Calculated properties

We ran WC on TiSiO₄ (Cmmm, no. 65) and found that its volume is 9.2 Å³ per atom.
When Ba₃RhNbO₇ (I4mm, no. 107) is calculated with MACE-MPA-0 (machine-learned potential), the volume is 15.6 Å³ per atom.
We ran PBE+D3(BJ) on PbZnI₄ (P3m1, no. 156) and found that its volume is 36.0 Å³ per atom.
When LiCr₃O₈ (Pnnm, no. 58) (-1% axial strain in the [001] direction) is calculated with DFT (PBEsol) (remark: not the ground state), the volume is 11.5 Å³ per atom.
When MgCdGa4O8 (F-43m) is calculated with MACE-MPA-0 (machine-learned potential), the volume is 11.3 Å³ per atom.
We ran PW91 on AuNi3Sn4 (P2/m) and found that its volume is 19.1 Å³ per atom.
We ran DFT (PBEsol) on EuGeP₂ (P3m1, no. 156) and found that its volume is 26.3 Å³ per atom.
We ran r2SCAN meta-GGA on HfSi₄C₅ (I4̄, no. 82) and found that its volume is 11.3 Å³ per atom.
We ran DFT (PBE) on ordered SnS₀.₅Se₀.₅ (Pmm2, no. 25) (+1% equibiaxial strain in (001)) and found that its volume is 27.1 Å³ per atom.
When MoFeGa (I4mm, no. 107) (+3.6% axial strain in the [001] direction) is calculated with DFT (PBEsol) (remark: doubtful), the volume is 13.0 Å³ per atom.
When ordered Sn₀.₂₅Si₀.₇₅O₂ (C2/m, no. 12) is calculated with MACE-MPA-0+D3(BJ) (machine-learned potential), the volume is 9.0 Å³ per atom.
When ZrMoN₂ (R3̄m, no. 166) (+1.5% equibiaxial strain in (0001)) is calculated with DFT (PBEsol), the volume is 10.9 Å³ per atom.